Task: estimate the GGA-PBEsol result for the (100) surface of CoPt4Cu5 [P-1] (8.5 Å film).
Answer: density of states within about 0.2 eV of the Fermi level 0.912 states/eV per atom, spin polarisation near the Fermi level -44.51 % and largest spin moment on one atom 1.968 μB

Q: What does SevenNet-0 (machine-learned potential) give for the (11-20) face of Al2InP2Sb [P3m1, no. 156] (d_slab = 8.1 Å)?
A: The surface energy is 0.44 J/m².

Task: estimate the r²SCAN result for Si incorporated on the As sublattice in AsIn4NP2 [Pm, no. 6] (substituted fraction x = 1/4).
Answer: lattice constant a 6.993 Å, lattice constant b 4.027 Å, lattice constant c 7.073 Å, mean distance from the doped site to its 4 nearest neighbours 2.549 Å and change in volume per atom -0.261 %

Q: What does GGA-PBEsol give for the (100) face of LaNRhSi [P4/nmm, no. 129] (d_slab = 5.9 Å)?
A: The work function is 3.51 eV.